An O atom (neighbours Ga at 1.86 Å (which has 5 O), Ga at 1.89 Å (4 O), Ga at 1.91 Å (5 O); 2.31 Å from the defect) at an O vacancy (charge +2; the missing O was bonded to 4 Ga; nearest metals Ga at 1.9 Å, Ga at 2.1 Å, Ga at 2.4 Å, Ga at 2.6 Å and Ga at 3.1 Å) in non-crystalline Ga₂O₃ was studied in LAK ΔSCF on r2SCAN geometries (remark: not checked against measurements; a learned potential made the glass; without the cell's charged background, about 0.2 eV higher per unit of positive charge), where its O 1s core-level binding energy shift relative to the O average in the defect-free film equals 0.40 eV.
Within LAK on r2SCAN geometries, an In atom (bonded to 5 O; 3.20 Å from the defect) at interstitial H (charge +1; as a hydroxyl; nearest metals Ga at 2.4 Å, Ga at 2.6 Å, Zn at 2.7 Å, Zn at 2.9 Å and In at 3.2 Å) in a-InGaZnO₄ at a low density of 4.75 g/cm³ (remark: such values missed their lab check, which had only other elements; a learned potential made the glass) is found to have an indium-115 quadrupolar coupling C_Q of 124 MHz.
Within rev-vdW-DF2//r2SCAN+rVV10, a rearranged form of bare monoclinic HfO2(001), after replacing 2.8 O per nm² by S (simulation cell with a 1.05 nm² cross-section parallel to the surface) is found to have a vacuum-level shift ΔE_vac from the unmodified surface, with the slab-interior potential as reference of 0.47 eV.
Within r2SCAN meta-GGA, a Ga atom (bonded to 5 O; 2.60 Å from the defect) at interstitial H (charge -1; as a hydroxyl; nearest metals In at 2.6 Å, Ga at 2.6 Å, In at 2.6 Å, Ga at 2.9 Å and Ga at 3.3 Å) in amorphous In-Ga-Zn-O (In:Ga:Zn = 1:2:1) (remark: not checked against measurements; a learned potential made the glass; metals trap two of the electrons, and in HSE06 such forms are almost never as stable as charge +1; includes a lasting rearrangement of the glass; without the cell's charged background, about 0.2 eV higher per unit of positive charge; with the core hole its sign may differ) is found to have an initial-state gallium 1s core-electron binding energy minus its mean value in the film without defects of 0.06 eV and an initial-state Ga 1s core-level binding energy shift relative to the same atom in the defect-free structure of 0.30 eV.
H trapped at a vacancy of C in Mo₂C in Pbcn was studied in r2SCAN+rVV10 on rescaled r2SCAN geometries (remark: not checked against measurements), where its base-10 logarithm of the number of vacancies per host atom needed to bind half of the hydrogen atoms at 100 °C equals -8.9, its base-10 logarithm of the number of vacancies per host atom needed to bind half of the hydrogen atoms at 400 °C equals -5.0 and its base-10 logarithm of the number of vacancies per host atom needed to bind half of the hydrogen atoms at 800 °C equals -3.3.
dissociative electron attachment to gas-phase Sr(allyl) yielding allyl⁻ and Sr was studied in r2SCAN-D4//ωB97X-D3(BJ) (remark: not checked against measurements), where its 0 K thermochemical threshold energy equals 1.44 eV.
the reaction Mo(C6H6)2* → Mo(C6H6)* + C6H6* on Mo(321) was studied in RPBE//rev-vdW-DF2 (remark: DFT didn't follow the whole path), where its reaction barrier measured from the adsorbed reactant equals 0.31 eV and its transition-state energy relative to the gas-phase reactant equals -1.79 eV.
Within optB86b-vdW on r2SCAN geometries, Ag diffusing by the vacancy mechanism in HfN in Fm3̄m (substitutional on the N site, paired with V_N) (remark: not checked against measurements) is found to have a vacancy–solute binding energy, positive for attraction of 0.15 eV.
Within harmonic transition-state theory on r2SCAN+rVV10//rev-vdW-DF2, the reaction Ru(EtCp)(dmpd)* → Ru(cyclo[C(CHCH3)CHCHCHCH])(dmpd)* + H* on Ru(0001) precovered with 0.6 (EtCp) per nm² (1.59 nm² cell, dmpd: 2,4-dimethylpentadienyl) (remark: the same calculation in rev-vdW-DF2 missed its lab check on clean surfaces' barriers; may be too fast, as any rise to the separated fragments isn't counted) is found to have a lg(k_fwd/s⁻¹) at 200 °C of 10.9, a lg(k_fwd/s⁻¹) at 300 °C of 11.3 and a lg(k_fwd/s⁻¹) at 400 °C of 11.6.
A defect pair of a substitutional Se dopant and a substitutional Al dopant (Se_Si–Al_Si) in Si (charge +1, atom: Se with 3 Si at 2.48 Å and 1 Al at 2.57 Å, part of the defect) was studied in PBEsol ΔSCF on r2SCAN geometries (remark: such values missed their lab check, which had only other elements; one k-point can split like atoms by about 0.3 eV; less sure, as charge may have moved towards the hole), where its Se 3d XPS chemical shift vs. Se on the Si site (q = 0) equals 0.80 eV.
Within r2SCAN meta-GGA, S-doped Σ9 (221)[11̄0] symmetric tilt grain boundary of fcc Cu (solute on the Cu site 2.2 Å away from the interface plane, boundary area of 0.77 nm² per solute atom) (remark: this method missed its lab check) is found to have an energy change on moving the solute from a substitutional site in bulk Cu to the segregation site of -0.38 eV.
Within r2SCAN+rVV10, monoclinic P21/c HfO₂ doped with 6.25% Si on the cation sites (coherent with the (001) plane of the polar phase at 0% biaxial strain, in its own most stable orientation, one SQS supercell (Hf₃₀Si₂O₆₄)) is found to have an effective CN of Si of 4.7, an average bond length of Si of 1.739 Å, an effective CN of Hf of 6.5, an average bond length of Hf of 2.106 Å, an effective CN of O of 3.1 and an average bond length of O of 2.064 Å.
Within transition-state theory on optB88-vdW//r2SCAN+rVV10, the reaction O-H* + HfCpCl3 → O-HfCl3* + CpH (HfCpCl3 = trichloro(cyclopentadienyl)hafnium) on hydroxylated m-ZrO₂(1̄11) surface (4.5 bridging OH/nm²) (supercell area 1.33 nm², p_gas = 10 Pa) (remark: r2SCAN+rVV10 missed its lab check on sticking probabilities; a higher saddle may lie on the way; includes a rearrangement of the surface) is found to have an Arrhenius activation energy Ea with the adsorbed state as initial state, T = 250 °C of 0.85 eV and a log10 of the forward rate constant from the adsorbed state (s⁻¹) at 250 °C of 5.3.
A Si self-interstitial (Siᵢ) in zinc blende SiGe (an ordered alloy, charge +1, spin 1/2, about C1 symmetry, nucleus: Si with 3 Ge at 2.35 to 2.49 Å and 1 Si at 2.41 Å, with the most spin) was studied in r2SCAN on HSE06 geometries (remark: this charge is never the stable one; sensitive to the k-mesh), where its N↑ − N↓ in the atom's Voronoi cell equals 0.355 electrons.
A defect pair of Mg at the Si position and F at the O position (Mg_Si–F_O) in quartz (SiO₂) in P3₂21 (spin-1/2 center with charge 0 and roughly C1 symmetry) was studied in r2SCAN on HSE06 geometries (remark: HSE06, which gave the structure, may spread the hole too far), where its total spin population on the F atoms equals 0.00 electrons, its total spin population on the Mg atoms equals -0.01 electrons, its total spin population on the O atoms equals 1.02 electrons and its total spin population on the Si atoms equals -0.01 electrons.
Within HSE06 hybrid DFT, a defect pair of O in an interstitial position and a substitutional S dopant (Oᵢ–S_Ge) in Ge (at the measured lattice, charge 0, C1 symmetry, local vibrational mode: the 2nd highest of 4) is found to have a harmonic wavenumber for a supercell of 64 lattice sites with single-k-point sampling of 453 cm^-1.
Within DFT-LDA, zinc blende Al0.75Sc0.25N with Zn on 2.08% of the cation sites and O on 2.08% of the anion sites (stress-free, one quasi-random Al35Sc12ZnN47O cell) (remark: not checked against measurements) is found to have an a lattice parameter of 4.460 Å.
An O vacancy holding two H (charge +1; as H2; the missing O was bonded to 1 In and 2 Ga; nearest metals Ga at 1.8 Å, In at 2.1 Å, Ga at 3.0 Å, Ga at 3.0 Å and Ga at 3.2 Å) in amorphous In-Ga oxide (In:Ga = 1:1) was studied in LAK on r2SCAN geometries (remark: not checked against measurements; a learned potential made the glass; it may ionize in a larger cell; this form is never the stable one in HSE06), where its standard deviation of the complete electron paramagnetic resonance line shape from hyperfine coupling to indium, gallium and hydrogen nuclei equals 137.0 mT, its standard deviation of the complete electron paramagnetic resonance line shape from hyperfine coupling to all indium, gallium and hydrogen nuclei but the single largest contributor equals 81.6 mT and its normalized participation ratio of the spin density (~180-atom cell) equals 0.043.
Within r2SCAN meta-GGA, an O atom (bonded to 2 Ga and 1 Zn; 2.06 Å from the defect) at an O vacancy holding two H (charge +2; as one H on metal and a hydroxyl; the missing O was bonded to 3 Ga; nearest metals Ga at 1.8 Å, Ga at 1.9 Å, Ga at 2.2 Å, Ga at 3.4 Å and Ga at 3.7 Å) in amorphous ternary oxide containing gallium and zinc in a mole ratio of 5 to 1 (remark: not checked against measurements; a learned potential made the glass; without the cell's charged background, about 0.2 eV higher per unit of positive charge; with the core hole its sign may differ) is found to have an initial-state oxygen 1s core-electron binding energy minus its mean value in the film without defects of 1.00 eV and an initial-state O 1s core-level binding energy shift relative to the same atom in the defect-free structure of 0.65 eV.
Within r2SCAN+rVV10, a ferroelectric Pca2_1 ZrO₂(001) film sandwiched between Zr(0001) electrodes under short-circuit conditions (8 cation planes thick, hcp Zr strained to fit the film, abrupt single-domain model, polarization counted from cubic fluorite, planes counted from the interface that the polarization points away from) (remark: not checked against measurements; the electrode is strained by up to 6.2%; an electrode reconstructed) is found to have an average Bader charge of the cations in cation plane 7 of 2.54 e and an average Bader charge of the cations in cation plane 8 of 2.05 e.
Within scalar-relativistic Hartree-Fock, the isolated neutral Hf–Au diatomic system (unrestricted formalism, lowest electronic state obtained) (remark: unlike r2SCAN's) is found to have a N↑ − N↓ at 0.7 Å separation of 3 and a N↑ − N↓ at 1.6 Å separation of 3.
oxygen vacancy in amorphous Ga–Zn–O (Ga:Zn = 1:5) (realization no. 5 of the 150-atom cell) was studied in DD-PBE0 (remark: a learned potential made the glass; not checked against measurements), where its long-range migration barrier from the lowest-energy site, charge state +2 equals 1.55 eV.
zinc blende Al0.75Sc0.25N with Lu on 4.17% of the cation sites (stress-free, one quasi-random Al34Sc12Lu2N48 cell) was studied in r2SCAN meta-GGA (remark: not checked against measurements), where its ΔE relative to wurtzite equals 111.3 meV per formula unit.
a regular O atom (as a self-trapping site) near the interface of amorphous HfO2 on amorphous In3GaZn2O8 (6.2 Å deep in the a-HfO₂ layer measured from interface 2, bonded to 2 Hf) was studied in HSE06 hybrid DFT (remark: one site in one model; a metastable level; the glass itself may hold the carrier; this method missed its lab check), where its ε_vert(+1→0) − E_VBM(a-In₃GaZn₂O₈) equals 2.40 eV, its energy gained by relaxing the defect in charge state 0 from the geometry of charge state +1 equals 1.60 eV and its configuration coordinate displacement ΔQ for the +1/0 transition equals 5.1 amu^½ Å.